Simulation summary

When MnCu4Hg5 (P4/mmm, tetragonal) is calculated with PET-OMat-S (machine-learned potential), the bulk elastic modulus is 86 GPa. When wurtzite ZnS (P63mc) is calculated with PBE0, the theoretical lowest direct bandgap is 4.042 eV. Experiment gives ZnS (P63mc) a band gap of 3.91 eV (2H, 2 K, gap at Gamma).